{"formula": "CoPd", "sg": "P-3m1", "xc": "r2SCAN meta-GGA", "volume per atom [Å³ per atom]": 13}
{"formula": "Co3N4Si", "sg": "Pmn21, #31", "xc": "r2SCAN meta-GGA", "volume per atom [Å³ per atom]": 10}
{"formula": "Cs2CaGeTe2Se2", "sg": "Fmm2", "xc": "HSE06+D3", "volume per atom [Å³ per atom]": 34}
{"formula": "Ca2Pb4S7Sr", "sg": "C2/m, #12", "xc": "r²SCAN+rVV10", "volume per atom [Å³ per atom]": 26}